Q: What does PBEsol give for EuCo$_4$P$_3$ in #123 (-1% biaxial strain in the (001) plane)?
A: The strain along the (001) plane normal is 1.387 %.

Task: estimate the r2SCAN result for Sc5SiTe4 in I4/m (+1.5% biaxial strain in the (001) plane).
Answer: strain along the (001) plane normal -0.540 %

Task: estimate the HSE06 result for strontium metatantalate in #123 (-1% biaxial strain in the (001) plane).
Answer: strain along the (001) plane normal 0.579 %

Task: estimate the r2SCAN result for Sr$_2$PtCoSi$_2$ in #115 (+0.8% biaxial strain in the (001) plane).
Answer: strain along the (001) plane normal -1.175 %

Q: What does PBEsol give for CoPt$_6$In in #123 (+0.5% biaxial strain in the (001) plane) (remark: not the ground state)?
A: The strain along the (001) plane normal is -0.659 %.

Q: What does r2SCAN give for FeCo$_3$Zn$_4$ in #123 (+3% biaxial strain in the (001) plane)?
A: The strain along the (001) plane normal is -3.950 %.

Q: What does r2SCAN give for Nb5MoCo4 in P4/mmm (-1.5% biaxial strain in the (001) plane)?
A: The strain along the (001) plane normal is 1.433 %.

Q: What does PBEsol give for UPd2Si2 in I4/mmm, tetragonal (+3.6% biaxial strain parallel to (001))?
A: The strain along the (001) plane normal is -3.770 %.

Task: estimate the PBEsol result for CoGaGe in #129 (+1.2% biaxial strain in the (001) plane).
Answer: strain along the (001) plane normal -0.641 %

Q: What does PBEsol give for Ir5CoAl4 in P4/mmm (+0.5% biaxial strain in the (001) plane)?
A: The strain along the (001) plane normal is -0.575 %.

Q: What does PBEsol give for Ta2MnCuPt12 in I4/mmm (-0.5% biaxial strain in the (001) plane)?
A: The strain along the (001) plane normal is 0.587 %.

Task: estimate the r2SCAN result for Ti$_3$MnPd$_4$ in #123 (-1.6% biaxial strain in the (001) plane).
Answer: strain along the (001) plane normal 2.395 %

Q: What does PBEsol give for ZnV$_2$O$_4$ in #141 (+2% biaxial strain in the (001) plane)?
A: The strain along the (001) plane normal is -2.450 %.

Task: estimate the r2SCAN result for Sr$_2$Zn$_3$Ga$_4$Si in #115 (+0.8% biaxial strain in the (001) plane).
Answer: strain along the (001) plane normal -0.519 %

Q: What does r2SCAN give for tetragonal yttrium disilicide (+1.2% biaxial strain in the (001) plane)?
A: The strain along the (001) plane normal is -1.809 %.

Task: estimate the r2SCAN result for Sr$_2$Pt$_3$AuGa$_4$ in #115 (+2% biaxial strain in the (001) plane).
Answer: strain along the (001) plane normal -2.912 %